DFT results

Formula, Functional, Total magnetic moment allowing for noncollinear order [μB per formula unit]
spinel Cu2GeO4, "r2SCAN+U, by a search for non-collinear orders", 0.00